compound & system & method & remark & result \\
\hline
Cl/Si(001)-(2×1), Cl-covered everywhere but the reaction site & reaction Cl* + H* → HCl(g) (recombinative desorption) at the two atoms of one dimer (Ge-Cl and Ge-H), in-plane supercell area 2.36 nm² & r2SCAN+rVV10 & - & change in activation barrier due to zero-point energy -0.07 eV; zero-point correction to ΔE_rxn, to the separated products -0.07 eV \\
B3-type AlN with cation-site occupancies of 16.7% Sr and 16.7% Zr & cell and ions relaxed to zero stress, single Al₃₂Sr₈Zr₈N₄₈ SQS cell & r2SCAN & not checked against measurements & lattice parameter a 4.657 Å \\
a-Si₃N₄ with an areal density of 4.3 per nm² for NH₂ and 4.3 per nm² for NH & H2O adsorbed on a full inhibitor layer of acetylacetone (enol) (bound by Hacac + NH2* → C5H7O2* + NH3; 3.4 per nm²), in-plane cell area 1.16 nm² & ωB97M-V//r2SCAN+rVV10 & r2SCAN+rVV10 missed its lab check on layers' densities and losses; one patch of a glass that a learned potential made; the slab has a lower form & adsorption energy for molecular (undissociated) adsorption, negative if favourable -0.33 eV \\
reaction Al(EtCp)I* → Al(EtCp)* + I* on Al/Co-terminated CoAl(110) & - & RPBE//rev-vdW-DF2 & this method puts whole depositions too far uphill & reaction energy E_rxn, non-interacting separate adsorbates -0.98 eV \\
Ca-Si co-doped wurtzite AlN with 8.33% Ca and 8.33% Si on the cation sites & zero stress, one Al₄₀Ca₄Si₄N₄₈ special quasirandom structure (SQS), single-domain & r2SCAN+rVV10 & this method missed its lab check & piezo coefficient d33 6.2 pm/V; piezo coefficient d31 -2.5 pm/V; piezo coefficient d15 -3.6 pm/V; effective thin-film piezoelectric constant d33,f, clamped in plane, along c 4.56 pm/V \\
gas-phase reaction Bi(OiPr)3 + NH3 → Bi(NH2)(OiPr)2 + iPrOH & - & transition-state theory on r2SCAN-D4//PBE0-D3(BJ) & not checked against measurements; the saddle lies below the separated products; the barrier from the reactants' complex may be much higher & log10 of the reaction frequency per molecule (s⁻¹) in 100 Pa of co-reactant at 200 °C -1.0; log10 of the reaction frequency per molecule (s⁻¹) in 100 Pa of co-reactant at 300 °C -0.3; log10 of the reaction frequency per molecule (s⁻¹) in 100 Pa of co-reactant at 400 °C 0.2 \\
Si–H bond-breaking reaction of the model silicon cluster SiH(SiH₃)₂-H with water in the aqueous phase & in neat water with 3 additional explicit waters, associative route & PBE0-D3(BJ)/SMD//B3LYP-D4 & this method missed its lab check & Gibbs free energy of activation ΔG‡ at 25 °C for the greatest climb from the reactants or any previously reached minimum 118.0 kJ/mol; log10(k_Eyring/s⁻¹) per bond at 25 °C in pure water -7.9 \\
α-cristobalite SiO₂(101) slab terminated by 4.9 single Si–OH groups per nm² of surface & etch step (*O)3GeF + HCl(g) → (*O)2GeClF + *OH (HCl breaking the Ge-O back bond; Ge in place of the reacting Si atom), A_cell = 1.63 nm² & HSE06-D3(BJ)//r2SCAN+rVV10 with a CCSD(T) cluster correction & not checked against measurements & reactant adsorption energy (negative if bound) -0.28 eV; ΔE (separated reactants → product) 0.17 eV \\